DFT results

Calculations on Sr2SnO4 (space group P42/ncm) with r²SCAN shifted to the HSE06 gap yield a direct absorption edge (α = 1 μm⁻¹) of 4.86 eV, a calculated E_onset − Eg of 0.29 eV, a direct absorption edge (α = 10 μm⁻¹) of 5.57 eV, an α at 589 nm (direct transitions only) of 0.00 per μm and a maximum theoretical PV efficiency for a 0.5-micrometer-thick absorber (direct absorption only) of 0.0 %.